compound, space group, theory, colour CIELAB (L*), colour CIELAB (a*), colour CIELAB (b*), colour CIELAB (C*)
Zr4PdAl, I422, r2SCAN, 80, 2, 2, 2
ScZn2Ge, P4/mmm, r2SCAN, 85, -1, 1, 1